PBE gives a two-dimensional (2D) nanosheet of PtTe2 a cell parameter a of 4.033 Å, an average nearest-neighbor distance of 2.716 Å, a vertical distance between the top and bottom atoms of 2.796 Å, a shortest Te–neighbor distance in the first coordination shell of 2.716 Å and a first-shell Te bond distance (max.) of 2.716 Å.
PBEsol predicts that orthorhombic TlGaPAs [Pmm2] (under biaxial strain of -1.5% in the (001) plane) has a cell parameter a of 4.020 Å, a lattice constant b of 4.061 Å, a unit-cell parameter c of 5.973 Å, a calculated density of 6.471 g/cm3, an average nearest-neighbor distance of 2.452 Å and a shortest Tl–neighbor distance in the first coordination shell of 2.577 Å.